Simulation summary

With TM, we obtain for ZnIrCrTi (F-43m) (remark: doubtful: it includes the strain energy of another functional's geometry) an E_form of -0.39 eV/atom.
Calculations on Pd8AgZn2 (Immm) with PET-OMat-S (machine-learned potential) yield a V/N of 15.7 A^3/atom.
With DFT-PBEsol, we obtain for a neutral Zn_i center in ZnCuAgY3Mg3 (P-6) (27-atom supercell, elemental reference states) (remark: doubtful: a label or description may not fit the structure that was computed) an E_form of 0.66 eV.
With DFT (r2SCAN), we obtain for a neutral Ge vacancy (next to 1 Ir and 5 Pt) in IrPt3Ge4 (Pm) (32-atom cell) a near-Fermi-level density of states (DOS, window half-width ≈ 0.4 eV) of 0.269 states/eV per atom.
Calculations on a CdBeSe2(110) slab (I-42d) (slab thickness = 6.0 Å) with HSEsol yield a computed minimum direct band gap of 3.130 eV.
With N12-SX, we obtain for a ZnLaPO(100) slab (P4/nmm) (slab thickness = 6.0 Å) a computed minimum direct band gap of 1.509 eV. Measurements on bulk ZnLaPO (P4/nmm) find a band gap of 1.5 eV (approximate).
With r²SCAN+D3(BJ)-ATM, we obtain for a sheet of HfP2O6F2 (P-3m1) (1 layer) a computed Eg of 5.57 eV.
With DFT-PBEsol, we obtain for a Nb_W center in a sheet of WO2F2 (25% Nb doping) (remark: doubtful: the moment doesn't fit the electron count, so bands are partly filled on this k-mesh) a M_tot per cell of 1.125 μ_B and a maximum spin magnetic moment on a single atom of 0.391 μ_B.
With PET-OMAD-S (machine-learned potential), we obtain for a S_Cl center in Bi4BaO6Cl2 (I4/mmm) (substituted fraction x = 1/4) (remark: doubtful: it includes the strain energy of another functional's geometry) a substitution energy of 1.53 eV.
Calculations on a GaBaSbF(100) slab (P4/nmm) (slab thickness = 7.2 Å) with DFT (r2SCAN) (remark: doubtful) yield a work function φ of 3.05 eV.
With DFT-PBEsol, we obtain for Fe3Y2Si (P63/mmc) an elastic constant C13 of 71.81 GPa, an elastic constant C33 of 214.9 GPa, an elastic constant C44 of 52.35 GPa, a maximum spin magnetic moment on a single atom of 1.583 μ_B, a νH of 0.282 and a longitudinal wave speed cL in a polycrystal of 5.632 km/s.
Calculations on a Pb_In center (site 1 of 3) in In7Te10 (R32) (substituted fraction x = 1/14) with hybrid DFT (HSE06) yield a computed gap between the highest occupied and lowest unoccupied levels of 0.395 eV, a M_tot per cell of 1 μ_B and a maximum spin magnetic moment on a single atom of 0.112 μ_B.